{"compound": "TiVO4", "space_group": "C2221, orthorhombic", "method": "r2SCAN+U", "electric field gradient (EFG) V_zz at titanium nuclei [×10²¹ V/m²]": 3.38, "EFG asymmetry (Ti)": 0.12, "Ti quadrupolar coupling constant C_Q (absolute value) [MHz]": 20.2, "max. NQR freq. (Ti) [MHz]": 4.31, "electric field gradient (EFG) V_zz at vanadium nuclei [×10²¹ V/m²]": 4.17, "EFG asymmetry (V)": 0.52}
{"compound": "YZr2B6", "space_group": "P6/mmm, hexagonal", "method": "r2SCAN", "electric field gradient (EFG) V_zz at yttrium nuclei [×10²¹ V/m²]": 1.62, "EFG asymmetry (Y)": 0.00, "electric field gradient (EFG) V_zz at zirconium nuclei [×10²¹ V/m²]": 3.88, "EFG asymmetry (Zr)": 0.00, "Zr quadrupolar coupling constant C_Q (absolute value) [MHz]": 16.5, "max. NQR freq. (Zr) [MHz]": 4.96}